A Ga atom (neighbours O at 1.83, 1.86, 1.86 and 1.86 Å; nearest metal In at 2.99 Å; 4.88 Å from the defect) at an O vacancy (charge +1; the missing O was bonded to 2 In and 1 Ga; nearest metals In at 1.8 Å, Ga at 2.0 Å, Zn at 3.0 Å, In at 3.1 Å and Ga at 3.4 Å) in low-density a-InGaZnO4 model with ρ = 4.75 g·cm⁻³ was studied in HSE06 on r2SCAN geometries (remark: a learned potential made the glass; this form is never the stable one in HSE06), where its s-like net spin within the atom's PAW radius equals 0.001 electrons, its p-orbital spin population in the atom's PAW sphere equals 0.002 electrons and its net spin of d character in the atom's projector augmented-wave sphere equals 0.001 electrons. A Zn atom (neighbours O at 1.90, 2.00 and 2.00 Å; nearest metal Zn at 2.84 Å; 1.88 Å from the defect) at an O vacancy (charge +1; the missing O was bonded to 1 Ga and 3 Zn; nearest metals Zn at 1.7 Å, Zn at 1.9 Å, Zn at 2.2 Å, Zn at 2.9 Å and Ga at 2.9 Å) in amorphous InGaZnO_x (In/Ga/Zn molar ratio 1/3/6) was studied in HSE06 on r2SCAN geometries (remark: a learned potential made the glass; this form is never the stable one in HSE06), where its s-like net spin within the atom's PAW radius equals 0.025 electrons, its p-orbital spin population in the atom's PAW sphere equals 0.027 electrons and its net spin of d character in the atom's projector augmented-wave sphere equals 0.008 electrons.